Relaxed structures from a DFT study of Be on Si's site at the Si core of the basal 30° Shockley partial in SiC (P63mc)

They can include metastable forms and reference structures, such as a clean host or a free molecule. Learned potentials proposed many of the starting structures, and made any amorphous part.

The defect in the perfect supercell (BeC448Si447, charge -1, net moment 1 μB), relaxed in r2SCAN:
896
Lattice="18.6574 -20.1532 -1.5388 18.6574 20.1532 1.5388 0 0 12.3107" pbc="T T T"
Si 17.79 -17.651 -0.023
C 17.767 -15.738 0.004
Si 15.998 -15.12 0.001
Si 21.32 -15.121 -0.003
C 15.991 -13.226 0
C 21.323 -13.227 0.001
Si 14.216 -12.598 0
Si 19.545 -12.6 -0.001
Si 24.875 -12.599 0
C 14.214 -10.701 0
C 19.546 -10.702 0
C 24.877 -10.702 0
Si 10.66 -10.078 0
Si 15.992 -10.08 0
Si 21.323 -10.08 0
Si 26.654 -10.079 0
C 10.66 -8.189 0
C 15.992 -8.19 0
C 21.323 -8.19 0
C 26.654 -8.19 0
Si 7.105 -7.556 0
Si 12.437 -7.559 0
Si 17.769 -7.56 0
Si 23.1 -7.56 0
Si 28.431 -7.559 0
C 7.106 -5.663 0
C 12.437 -5.664 0
C 17.769 -5.664 0
C 23.1 -5.664 0
C 28.431 -5.664 0
Si 5.327 -5.036 0
Si 10.659 -5.04 0
Si 15.992 -5.041 0
Si 21.323 -5.041 0
Si 26.655 -5.04 0
Si 31.987 -5.038 0
C 10.661 -3.151 0
C 15.992 -3.152 0
C 21.323 -3.152 0
C 26.654 -3.151 0
C 31.986 -3.151 0
C 5.329 -3.15 0
Si 3.546 -2.514 0
Si 8.882 -2.519 0
Si 14.214 -2.521 0
Si 19.546 -2.521 0
Si 24.878 -2.521 0
Si 30.212 -2.519 0
C 35.4 -0.676 0
C 3.55 -0.624 0
C 8.885 -0.625 0
C 14.215 -0.626 0
C 19.546 -0.626 0
C 24.877 -0.626 0
C 30.21 -0.625 0
Si 5.319 -0.002 0
Si 10.659 -0.002 0
Si 15.992 -0.003 0
Si 21.323 -0.003 0
Si 26.655 -0.002 0
Si 31.992 -0.001 0
C 18.657 -18.264 1.539
Si 20.43 -17.639 1.534
C 15.102 -15.738 1.54
C 20.434 -15.739 1.539
Si 18.655 -15.12 1.536
C 13.326 -13.227 1.539
C 18.658 -13.226 1.54
C 23.988 -13.228 1.539
Si 16.881 -12.599 1.538
Si 22.21 -12.599 1.539
C 11.549 -10.702 1.539
C 16.88 -10.701 1.539
C 22.212 -10.702 1.539
Si 13.326 -10.079 1.539
Si 18.658 -10.08 1.539
Si 23.988 -10.08 1.539
C 7.995 -8.189 1.539
C 13.326 -8.189 1.539
C 18.657 -8.19 1.539
C 23.989 -8.19 1.539
C 29.319 -8.19 1.539
Si 9.771 -7.558 1.539
Si 15.103 -7.559 1.539
Si 20.434 -7.56 1.539
Si 25.766 -7.559 1.539
C 9.772 -5.663 1.539
C 15.103 -5.664 1.539
C 20.434 -5.664 1.539
C 25.765 -5.664 1.539
C 31.096 -5.664 1.539
Si 7.993 -5.038 1.539
Si 13.326 -5.04 1.539
Si 18.657 -5.041 1.539
Si 23.989 -5.041 1.539
Si 29.321 -5.039 1.539
C 7.995 -3.151 1.539
C 13.326 -3.152 1.539
C 18.657 -3.152 1.539
C 23.989 -3.152 1.539
C 29.32 -3.151 1.539
Si 6.214 -2.518 1.538
Si 11.548 -2.52 1.539
Si 16.88 -2.521 1.539
Si 22.212 -2.521 1.539
Si 27.544 -2.52 1.539
Si 32.88 -2.519 1.539
C 0.884 -0.626 1.544
C 6.219 -0.624 1.538
C 11.55 -0.626 1.538
C 16.881 -0.626 1.539
C 22.212 -0.626 1.539
C 27.543 -0.625 1.539
C 32.871 -0.625 1.543
Si 2.632 -0.008 1.534
Si 7.992 -0.002 1.538
Si 13.326 -0.002 1.538
Si 18.657 -0.003 1.539
Si 23.989 -0.002 1.539
Si 29.322 -0.001 1.539
C 2.663 1.888 1.538
C 7.996 1.887 1.538
C 13.327 1.886 1.538
C 18.658 1.886 1.539
C 23.988 1.887 1.539
C 29.319 1.887 1.539
C 34.652 1.893 1.542
Si 4.432 2.514 1.537
Si 9.771 2.517 1.538
Si 15.103 2.517 1.539
Si 20.434 2.518 1.539
Si 25.766 2.518 1.539
Si 31.099 2.517 1.539
C 4.443 4.413 1.539
C 9.774 4.413 1.539
C 15.104 4.412 1.539
C 20.434 4.412 1.539
C 25.764 4.413 1.539
C 31.095 4.413 1.539
Si 7.995 5.035 1.538
Si 13.327 5.036 1.538
Si 18.657 5.037 1.539
Si 23.988 5.037 1.539
Si 29.32 5.036 1.539
C 7.997 6.925 1.539
C 13.327 6.924 1.539
C 18.658 6.924 1.539
C 23.988 6.925 1.539
C 29.318 6.926 1.539
Si 11.55 7.556 1.539
Si 16.881 7.557 1.539
Si 22.211 7.557 1.539
Si 27.542 7.557 1.539
C 16.881 9.45 1.539
C 11.55 9.45 1.539
C 22.21 9.451 1.539
C 27.541 9.451 1.539
Si 13.327 10.075 1.539
Si 18.657 10.076 1.539
Si 23.987 10.077 1.539
C 13.327 11.963 1.539
C 18.657 11.962 1.539
C 23.987 11.964 1.539
Si 15.105 12.595 1.539
Si 20.433 12.599 1.539
C 15.104 14.487 1.539
C 20.433 14.489 1.539
Si 18.658 15.121 1.539
C 18.659 17 1.539
Si 16.887 17.622 1.539
Si 34.665 0.012 1.554
Si 0.017 -0.005 3.047
Si 17.774 -17.638 3.073
C 17.768 -15.739 3.078
Si 15.994 -15.118 3.078
Si 21.32 -15.12 3.076
C 15.992 -13.227 3.078
C 21.323 -13.227 3.078
Si 14.216 -12.598 3.078
Si 19.545 -12.599 3.077
Si 24.876 -12.599 3.077
C 14.214 -10.702 3.078
C 19.546 -10.701 3.078
C 24.877 -10.702 3.078
Si 10.66 -10.078 3.078
Si 15.992 -10.08 3.078
Si 21.323 -10.08 3.078
Si 26.654 -10.079 3.078
C 10.66 -8.189 3.078
C 15.992 -8.19 3.078
C 21.323 -8.19 3.078
C 26.654 -8.19 3.077
Si 7.105 -7.556 3.078
Si 12.437 -7.559 3.078
Si 17.769 -7.56 3.078
Si 23.1 -7.56 3.078
Si 28.431 -7.559 3.078
C 7.106 -5.663 3.078
C 12.437 -5.664 3.078
C 17.769 -5.664 3.078
C 23.1 -5.664 3.077
C 28.431 -5.664 3.078
Si 5.327 -5.036 3.077
Si 10.659 -5.04 3.078
Si 15.992 -5.041 3.078
Si 21.323 -5.041 3.078
Si 26.655 -5.04 3.078
Si 31.986 -5.039 3.078
C 10.661 -3.151 3.078
C 15.992 -3.152 3.077
C 21.323 -3.152 3.078
C 26.654 -3.151 3.077
C 31.984 -3.151 3.078
C 5.329 -3.15 3.077
Si 3.547 -2.513 3.073
Si 8.882 -2.519 3.077
Si 14.214 -2.521 3.078
Si 19.546 -2.521 3.078
Si 24.878 -2.521 3.077
Si 30.21 -2.52 3.078
C 3.556 -0.622 3.077
C 8.885 -0.625 3.077
C 14.216 -0.626 3.077
C 19.546 -0.626 3.078
C 24.877 -0.626 3.078
C 30.207 -0.625 3.078
C 35.541 -0.625 3.084
Si 5.325 -0.001 3.077
Si 10.659 -0.002 3.077
Si 15.992 -0.003 3.077
Si 21.323 -0.003 3.078
Si 26.655 -0.002 3.078
Si 31.987 0.001 3.082
C 5.33 1.888 3.077
C 10.662 1.887 3.077
C 15.992 1.886 3.077
C 21.323 1.886 3.078
C 26.654 1.887 3.078
C 31.985 1.889 3.079
Si 7.104 2.517 3.077
Si 12.437 2.517 3.077
Si 17.769 2.517 3.077
Si 23.1 2.518 3.078
Si 28.432 2.518 3.078
Si 33.767 2.52 3.077
C 7.108 4.413 3.078
C 12.439 4.412 3.077
C 17.769 4.412 3.078
C 23.099 4.412 3.078
C 28.43 4.413 3.078
Si 5.328 5.034 3.076
Si 10.661 5.036 3.077
Si 15.992 5.036 3.078
Si 21.323 5.037 3.078
Si 26.654 5.037 3.078
Si 31.986 5.036 3.078
C 10.662 6.925 3.078
C 15.993 6.924 3.077
C 21.323 6.925 3.078
C 26.652 6.926 3.078
Si 8.884 7.555 3.077
Si 14.215 7.556 3.078
Si 19.546 7.557 3.078
Si 24.876 7.557 3.078
Si 30.207 7.556 3.078
C 8.885 9.451 3.078
C 14.216 9.45 3.078
C 19.546 9.45 3.078
C 24.875 9.451 3.078
Si 10.662 10.075 3.078
Si 15.993 10.076 3.078
Si 21.322 10.077 3.078
Si 26.652 10.076 3.078
C 15.992 11.962 3.078
C 21.322 11.964 3.078
Si 12.44 12.595 3.078
Si 17.77 12.597 3.078
Si 23.097 12.598 3.078
C 17.769 14.487 3.078
C 23.098 14.49 3.078
Si 15.994 15.111 3.08
Si 21.319 15.123 3.077
C 15.992 16.993 3.083
C 21.319 17.002 3.076
Si 19.539 17.674 3.071
C 18.656 -18.264 4.617
Si 20.433 -17.638 4.617
C 15.103 -15.739 4.617
C 20.434 -15.74 4.617
Si 18.656 -15.12 4.617
C 13.326 -13.227 4.617
C 18.658 -13.227 4.617
C 23.989 -13.228 4.616
Si 16.881 -12.599 4.617
Si 22.21 -12.599 4.617
C 11.549 -10.702 4.617
C 16.88 -10.702 4.617
C 22.212 -10.702 4.617
Si 13.326 -10.079 4.617
Si 18.658 -10.08 4.617
Si 23.988 -10.08 4.616
C 7.995 -8.189 4.617
C 13.326 -8.19 4.617
C 18.657 -8.19 4.617
C 23.989 -8.19 4.616
C 29.319 -8.19 4.616
Si 9.771 -7.558 4.616
Si 15.103 -7.559 4.617
Si 20.434 -7.56 4.617
Si 25.765 -7.559 4.616
C 9.772 -5.663 4.616
C 15.103 -5.664 4.616
C 20.434 -5.664 4.616
C 25.765 -5.664 4.616
C 31.096 -5.664 4.617
Si 7.993 -5.038 4.616
Si 13.326 -5.041 4.616
Si 18.657 -5.041 4.617
Si 23.989 -5.041 4.616
Si 29.32 -5.039 4.616
C 7.995 -3.151 4.616
C 13.326 -3.152 4.616
C 18.657 -3.152 4.616
C 23.988 -3.152 4.616
C 29.319 -3.151 4.616
Si 6.215 -2.518 4.616
Si 11.548 -2.52 4.616
Si 16.88 -2.521 4.616
Si 22.212 -2.521 4.616
Si 27.544 -2.52 4.616
Si 32.875 -2.519 4.617
C 0.884 -0.621 4.619
C 6.22 -0.624 4.617
C 11.55 -0.626 4.616
C 16.881 -0.626 4.616
C 22.212 -0.626 4.616
C 27.542 -0.625 4.617
C 32.873 -0.624 4.618
Si 2.66 -0.003 4.613
Si 7.993 -0.002 4.616
Si 13.326 -0.002 4.616
Si 18.657 -0.003 4.616
Si 23.989 -0.002 4.616
Si 29.32 -0.001 4.617
Si 34.656 -0.001 4.617
C 2.665 1.888 4.616
C 7.996 1.888 4.616
C 13.327 1.886 4.616
C 18.658 1.886 4.616
C 23.988 1.887 4.616
C 29.319 1.888 4.617
C 34.649 1.889 4.617
Si 4.438 2.516 4.615
Si 9.771 2.517 4.616
Si 15.103 2.517 4.616
Si 20.435 2.518 4.616
Si 25.766 2.518 4.617
Si 31.098 2.519 4.617
C 4.442 4.413 4.616
C 9.774 4.413 4.616
C 15.104 4.412 4.616
C 20.434 4.412 4.616
C 25.764 4.413 4.617
C 31.094 4.414 4.617
Si 7.995 5.035 4.616
Si 13.327 5.036 4.616
Si 18.657 5.037 4.616
Si 23.988 5.037 4.617
Si 29.319 5.037 4.617
C 7.997 6.925 4.616
C 13.327 6.924 4.616
C 18.658 6.924 4.616
C 23.987 6.925 4.617
C 29.317 6.926 4.617
Si 11.55 7.556 4.616
Si 16.881 7.557 4.616
Si 22.211 7.557 4.617
Si 27.541 7.557 4.617
C 11.55 9.45 4.616
C 16.881 9.45 4.616
C 22.21 9.451 4.617
C 27.541 9.452 4.617
Si 13.327 10.075 4.616
Si 18.657 10.077 4.617
Si 23.987 10.077 4.617
C 13.327 11.963 4.617
C 18.657 11.963 4.617
C 23.987 11.964 4.617
Si 15.104 12.595 4.617
Si 20.433 12.599 4.616
C 15.103 14.487 4.618
C 20.433 14.49 4.616
Si 18.657 15.122 4.615
C 18.656 17.003 4.615
Si 16.885 17.636 4.616
Si 17.774 -17.639 6.161
C 17.768 -15.739 6.155
Si 15.994 -15.118 6.156
Si 21.32 -15.12 6.157
C 15.992 -13.227 6.156
C 21.323 -13.227 6.155
Si 14.216 -12.598 6.156
Si 19.545 -12.599 6.156
Si 24.876 -12.599 6.155
C 14.214 -10.702 6.155
C 19.546 -10.702 6.155
C 24.877 -10.702 6.155
Si 10.66 -10.078 6.155
Si 15.992 -10.08 6.156
Si 21.323 -10.08 6.155
Si 26.654 -10.079 6.155
C 10.66 -8.189 6.155
C 15.992 -8.19 6.155
C 21.323 -8.19 6.155
C 26.654 -8.19 6.155
Si 7.105 -7.556 6.155
Si 12.437 -7.559 6.155
Si 17.769 -7.56 6.155
Si 23.1 -7.56 6.155
Si 28.431 -7.559 6.155
C 7.106 -5.663 6.155
C 12.437 -5.664 6.155
C 17.769 -5.664 6.155
C 23.1 -5.664 6.155
C 28.431 -5.664 6.155
Si 5.327 -5.036 6.155
Si 10.659 -5.04 6.155
Si 15.992 -5.041 6.155
Si 21.323 -5.041 6.155
Si 26.654 -5.04 6.155
Si 31.986 -5.038 6.155
C 10.661 -3.151 6.155
C 15.992 -3.152 6.155
C 21.323 -3.152 6.155
C 26.654 -3.151 6.155
C 31.984 -3.151 6.155
C 5.329 -3.15 6.155
Si 3.549 -2.516 6.155
Si 8.882 -2.519 6.155
Si 14.214 -2.521 6.155
Si 19.546 -2.521 6.155
Si 24.878 -2.521 6.155
Si 30.209 -2.519 6.155
C 3.553 -0.623 6.155
C 8.885 -0.625 6.155
C 14.215 -0.626 6.155
C 19.546 -0.626 6.155
C 24.877 -0.626 6.155
C 30.207 -0.625 6.155
C 35.537 -0.624 6.155
Si 0.004 -0.001 6.155
Si 5.327 -0.002 6.155
Si 10.66 -0.002 6.155
Si 15.992 -0.003 6.155
Si 21.323 -0.003 6.155
Si 26.654 -0.002 6.155
Si 31.987 -0.001 6.155
C 5.331 1.888 6.155
C 10.662 1.887 6.155
C 15.992 1.886 6.155
C 21.323 1.886 6.155
C 26.653 1.887 6.155
C 31.984 1.888 6.156
Si 7.105 2.517 6.155
Si 12.438 2.517 6.155
Si 17.769 2.517 6.155
Si 23.1 2.518 6.155
Si 28.431 2.518 6.156
Si 33.765 2.518 6.156
C 7.108 4.413 6.155
C 12.439 4.412 6.155
C 17.769 4.412 6.155
C 23.099 4.412 6.155
C 28.429 4.413 6.156
Si 5.328 5.034 6.155
Si 10.661 5.036 6.155
Si 15.992 5.036 6.155
Si 21.323 5.037 6.155
Si 26.654 5.037 6.155
Si 31.985 5.036 6.156
C 10.662 6.925 6.155
C 15.993 6.924 6.155
C 21.323 6.925 6.155
C 26.652 6.926 6.155
Si 8.884 7.555 6.155
Si 14.216 7.556 6.155
Si 19.546 7.557 6.155
Si 24.876 7.557 6.155
Si 30.207 7.556 6.155
C 8.885 9.451 6.155
C 14.216 9.45 6.155
C 19.546 9.45 6.155
C 24.875 9.451 6.155
Si 10.662 10.075 6.155
Si 15.993 10.076 6.155
Si 21.322 10.077 6.155
Si 26.652 10.076 6.155
C 15.992 11.962 6.156
C 21.322 11.964 6.155
Si 12.439 12.595 6.155
Si 17.77 12.598 6.155
Si 23.098 12.598 6.155
C 17.769 14.489 6.155
C 23.098 14.491 6.155
Si 15.994 15.116 6.155
Si 21.32 15.119 6.154
C 15.991 17.002 6.156
C 21.321 17.004 6.155
Si 19.542 17.642 6.152
C 18.657 -18.264 7.695
Si 20.43 -17.64 7.699
C 15.102 -15.738 7.694
C 20.434 -15.739 7.694
Si 18.655 -15.121 7.697
C 13.326 -13.227 7.694
C 18.658 -13.227 7.694
C 23.988 -13.228 7.694
Si 16.881 -12.599 7.695
Si 22.21 -12.599 7.695
C 11.549 -10.702 7.694
C 16.88 -10.702 7.694
C 22.212 -10.702 7.694
Si 13.326 -10.079 7.694
Si 18.658 -10.08 7.694
Si 23.988 -10.08 7.694
C 7.995 -8.189 7.694
C 13.326 -8.189 7.694
C 18.657 -8.19 7.694
C 23.989 -8.19 7.694
C 29.319 -8.19 7.694
Si 9.771 -7.558 7.694
Si 15.103 -7.559 7.694
Si 20.434 -7.56 7.694
Si 25.765 -7.559 7.694
C 9.772 -5.663 7.694
C 15.103 -5.664 7.694
C 20.434 -5.664 7.694
C 25.765 -5.664 7.694
C 31.096 -5.664 7.694
Si 7.993 -5.038 7.694
Si 13.326 -5.041 7.694
Si 18.657 -5.041 7.694
Si 23.989 -5.041 7.694
Si 29.32 -5.039 7.694
C 7.995 -3.151 7.694
C 13.326 -3.152 7.694
C 18.657 -3.152 7.694
C 23.988 -3.152 7.694
C 29.319 -3.151 7.694
Si 6.215 -2.518 7.695
Si 11.548 -2.52 7.694
Si 16.88 -2.521 7.694
Si 22.212 -2.521 7.694
Si 27.544 -2.52 7.694
Si 32.875 -2.519 7.694
C 0.884 -0.621 7.692
C 6.22 -0.624 7.694
C 11.55 -0.626 7.694
C 16.881 -0.626 7.694
C 22.212 -0.626 7.694
C 27.542 -0.625 7.694
C 32.873 -0.624 7.693
Si 2.66 -0.003 7.698
Si 7.993 -0.002 7.694
Si 13.326 -0.002 7.694
Si 18.657 -0.003 7.694
Si 23.989 -0.002 7.694
Si 29.32 -0.001 7.694
Si 34.656 -0.001 7.694
C 2.665 1.888 7.694
C 7.996 1.888 7.694
C 13.327 1.886 7.694
C 18.658 1.886 7.694
C 23.988 1.887 7.694
C 29.319 1.888 7.694
C 34.649 1.889 7.694
Si 4.438 2.516 7.695
Si 9.771 2.517 7.694
Si 15.103 2.517 7.694
Si 20.434 2.518 7.694
Si 25.766 2.518 7.694
Si 31.098 2.519 7.694
C 4.442 4.413 7.694
C 9.774 4.413 7.694
C 15.104 4.412 7.694
C 20.434 4.412 7.694
C 25.764 4.413 7.694
C 31.094 4.414 7.694
Si 7.995 5.035 7.694
Si 13.327 5.036 7.694
Si 18.657 5.037 7.694
Si 23.988 5.037 7.694
Si 29.319 5.037 7.694
C 7.997 6.925 7.694
C 13.327 6.924 7.694
C 18.658 6.924 7.694
C 23.987 6.925 7.694
C 29.317 6.926 7.694
Si 11.55 7.556 7.694
Si 16.881 7.557 7.694
Si 22.211 7.557 7.694
Si 27.541 7.557 7.694
C 11.55 9.451 7.694
C 16.881 9.45 7.694
C 22.21 9.451 7.694
C 27.541 9.452 7.694
Si 13.327 10.075 7.694
Si 18.657 10.077 7.694
Si 23.987 10.077 7.694
C 13.327 11.963 7.694
C 18.657 11.963 7.694
C 23.987 11.964 7.694
Si 15.105 12.596 7.694
Si 20.434 12.599 7.694
C 15.104 14.489 7.694
C 20.433 14.491 7.694
Si 18.657 15.119 7.694
C 18.657 17.003 7.694
Si 16.882 17.636 7.694
C 17.766 -15.738 9.229
Si 15.998 -15.12 9.233
Si 21.32 -15.121 9.236
C 15.991 -13.227 9.233
C 21.323 -13.227 9.232
Si 14.216 -12.598 9.233
Si 19.545 -12.6 9.234
Si 24.875 -12.599 9.233
C 14.214 -10.701 9.233
C 19.546 -10.702 9.233
C 24.877 -10.702 9.233
Si 10.661 -10.078 9.233
Si 15.992 -10.08 9.233
Si 21.323 -10.08 9.233
Si 26.654 -10.079 9.233
C 10.66 -8.189 9.233
C 15.992 -8.19 9.233
C 21.323 -8.19 9.233
C 26.654 -8.19 9.233
Si 7.105 -7.556 9.233
Si 12.437 -7.559 9.233
Si 17.769 -7.56 9.233
Si 23.1 -7.56 9.233
Si 28.431 -7.558 9.233
C 7.106 -5.663 9.233
C 12.437 -5.664 9.233
C 17.769 -5.664 9.233
C 23.1 -5.664 9.233
C 28.431 -5.664 9.233
Si 5.327 -5.036 9.234
Si 10.659 -5.04 9.233
Si 15.992 -5.041 9.233
Si 21.323 -5.041 9.233
Si 26.655 -5.04 9.233
Si 31.986 -5.039 9.233
C 10.661 -3.151 9.233
C 15.992 -3.152 9.233
C 21.323 -3.152 9.233
C 26.654 -3.151 9.233
C 31.984 -3.151 9.233
C 5.329 -3.15 9.233
Si 3.547 -2.514 9.238
Si 8.882 -2.519 9.233
Si 14.214 -2.521 9.233
Si 19.546 -2.521 9.233
Si 24.878 -2.521 9.233
Si 30.21 -2.52 9.233
C 3.556 -0.622 9.234
C 8.885 -0.625 9.233
C 14.216 -0.626 9.233
C 19.546 -0.626 9.233
C 24.877 -0.626 9.233
C 30.207 -0.625 9.233
C 35.54 -0.625 9.227
Si 5.325 -0.001 9.234
Si 10.659 -0.002 9.233
Si 15.992 -0.003 9.233
Si 21.323 -0.003 9.233
Si 26.655 -0.002 9.233
Si 31.987 0.001 9.229
C 5.33 1.888 9.234
C 10.662 1.887 9.233
C 15.992 1.886 9.233
C 21.323 1.886 9.233
C 26.654 1.887 9.233
C 31.985 1.889 9.232
Si 7.104 2.517 9.233
Si 12.437 2.517 9.233
Si 17.769 2.517 9.233
Si 23.1 2.518 9.233
Si 28.432 2.518 9.233
Si 33.767 2.519 9.235
C 7.108 4.413 9.233
C 12.439 4.412 9.233
C 17.769 4.412 9.233
C 23.099 4.412 9.233
C 28.43 4.413 9.233
Si 5.328 5.034 9.234
Si 10.661 5.036 9.233
Si 15.992 5.036 9.233
Si 21.323 5.037 9.233
Si 26.654 5.037 9.233
Si 31.986 5.036 9.233
C 10.662 6.925 9.233
C 15.993 6.924 9.233
C 21.323 6.925 9.233
C 26.653 6.926 9.233
Si 8.884 7.555 9.233
Si 14.216 7.556 9.233
Si 19.546 7.557 9.233
Si 24.876 7.557 9.233
Si 30.207 7.556 9.233
C 8.885 9.451 9.233
C 14.216 9.45 9.233
C 19.546 9.45 9.233
C 24.875 9.451 9.233
Si 10.662 10.075 9.233
Si 15.993 10.076 9.233
Si 21.322 10.077 9.233
Si 26.652 10.076 9.233
C 15.992 11.962 9.233
C 21.322 11.964 9.233
Si 12.439 12.595 9.233
Si 17.77 12.598 9.233
Si 23.098 12.598 9.233
C 17.769 14.489 9.233
C 23.098 14.491 9.233
Si 15.994 15.116 9.233
Si 21.32 15.119 9.234
C 15.991 17.002 9.233
C 21.321 17.004 9.234
Si 19.542 17.642 9.237
Si 17.79 -17.651 9.257
Si 0.017 -0.005 9.264
C 18.653 -18.256 10.772
Si 20.406 -17.648 10.772
C 15.104 -15.74 10.772
C 20.438 -15.737 10.772
Si 18.656 -15.127 10.772
C 13.326 -13.227 10.772
C 18.657 -13.228 10.772
C 23.988 -13.228 10.772
Si 16.882 -12.6 10.772
Si 22.21 -12.599 10.772
C 11.549 -10.702 10.772
C 16.88 -10.702 10.772
C 22.212 -10.702 10.772
Si 13.326 -10.079 10.772
Si 18.658 -10.081 10.772
Si 23.988 -10.08 10.772
C 7.995 -8.189 10.772
C 13.326 -8.189 10.772
C 18.657 -8.19 10.772
C 23.989 -8.19 10.772
C 29.319 -8.19 10.772
Si 9.771 -7.558 10.772
Si 15.103 -7.559 10.772
Si 20.434 -7.56 10.772
Si 25.765 -7.559 10.772
C 9.772 -5.663 10.772
C 15.103 -5.664 10.772
C 20.434 -5.664 10.772
C 25.765 -5.664 10.772
C 31.096 -5.664 10.772
Si 7.993 -5.038 10.772
Si 13.325 -5.041 10.772
Si 18.657 -5.041 10.772
Si 23.989 -5.041 10.772
Si 29.321 -5.039 10.772
C 7.995 -3.151 10.772
C 13.326 -3.152 10.772
C 18.657 -3.152 10.772
C 23.989 -3.152 10.772
C 29.32 -3.151 10.772
Si 6.214 -2.518 10.772
Si 11.548 -2.52 10.772
Si 16.88 -2.521 10.772
Si 22.212 -2.521 10.772
Si 27.544 -2.52 10.772
Si 32.879 -2.519 10.772
C 0.884 -0.627 10.766
C 6.219 -0.624 10.772
C 11.55 -0.626 10.772
C 16.881 -0.626 10.772
C 22.212 -0.626 10.772
C 27.543 -0.625 10.772
C 32.871 -0.625 10.768
Si 2.632 -0.008 10.777
Si 7.992 -0.002 10.772
Si 13.326 -0.002 10.772
Si 18.657 -0.003 10.772
Si 23.989 -0.002 10.772
Si 29.322 -0.001 10.772
Si 34.664 0.012 10.757
C 2.663 1.888 10.773
C 7.996 1.887 10.772
C 13.327 1.886 10.772
C 18.658 1.886 10.772
C 23.988 1.887 10.772
C 29.319 1.887 10.772
C 34.652 1.893 10.77
Si 4.432 2.514 10.773
Si 9.771 2.517 10.772
Si 15.103 2.517 10.772
Si 20.434 2.518 10.772
Si 25.766 2.518 10.772
Si 31.099 2.517 10.772
C 4.443 4.413 10.772
C 9.774 4.413 10.772
C 15.104 4.412 10.772
C 20.434 4.412 10.772
C 25.764 4.413 10.772
C 31.095 4.413 10.772
Si 7.995 5.035 10.772
Si 13.327 5.036 10.772
Si 18.657 5.037 10.772
Si 23.988 5.037 10.772
Si 29.32 5.036 10.772
C 7.997 6.925 10.772
C 13.327 6.924 10.772
C 18.658 6.924 10.772
C 23.988 6.925 10.772
C 29.318 6.926 10.772
Si 11.55 7.556 10.772
Si 16.881 7.557 10.772
Si 22.211 7.557 10.772
Si 27.542 7.557 10.772
C 11.55 9.45 10.772
C 16.881 9.45 10.772
C 22.21 9.451 10.772
C 27.541 9.451 10.772
Si 13.327 10.075 10.772
Si 18.657 10.077 10.772
Si 23.987 10.077 10.772
C 13.327 11.963 10.772
C 18.657 11.963 10.771
C 23.987 11.964 10.772
Si 15.104 12.595 10.771
Si 20.433 12.599 10.772
C 15.103 14.486 10.77
C 20.433 14.49 10.772
Si 18.657 15.122 10.774
C 18.656 17.003 10.774
Si 16.885 17.636 10.773
Be 0.223 0.087 12.31
C 5.329 1.887 12.311
C 10.662 1.887 12.31
C 15.992 1.886 12.31
C 21.323 1.886 12.311
C 26.654 1.887 12.311
C 31.986 1.888 12.311
Si 7.102 2.517 12.31
Si 12.437 2.517 12.31
Si 17.769 2.517 12.31
Si 23.1 2.518 12.311
Si 28.432 2.518 12.311
Si 33.77 2.515 12.311
C 7.108 4.413 12.31
C 12.439 4.412 12.31
C 17.769 4.412 12.31
C 23.099 4.412 12.311
C 28.43 4.413 12.311
Si 5.328 5.034 12.31
Si 10.661 5.036 12.31
Si 15.992 5.036 12.31
Si 21.323 5.037 12.311
Si 26.654 5.037 12.311
Si 31.988 5.035 12.311
C 10.662 6.925 12.31
C 15.992 6.924 12.31
C 21.323 6.925 12.311
C 26.653 6.926 12.311
Si 8.884 7.555 12.31
Si 14.215 7.556 12.31
Si 19.546 7.557 12.31
Si 24.876 7.557 12.311
Si 30.208 7.556 12.311
C 8.885 9.451 12.31
C 14.216 9.45 12.31
C 19.546 9.45 12.31
C 24.875 9.451 12.311
Si 10.662 10.075 12.311
Si 15.993 10.076 12.31
Si 21.322 10.077 12.31
Si 26.652 10.076 12.311
C 15.992 11.962 12.31
C 21.322 11.964 12.311
Si 12.44 12.595 12.311
Si 17.77 12.597 12.31
Si 23.098 12.598 12.311
C 17.769 14.487 12.311
C 23.098 14.49 12.311
Si 15.994 15.111 12.309
Si 21.319 15.122 12.312
C 15.992 16.993 12.306
C 21.319 17.002 12.313
Si 19.539 17.674 12.318
